Crystal, Space group, System, Functional, Theoretical E_gap [eV]
Hf4S3Te3Se2, -, "sheet, +1% biaxial strain in its plane", GGA-PBE, 0.0
AgCuGa2Se4, I-4, at 6 GPa, HSE06, 1.6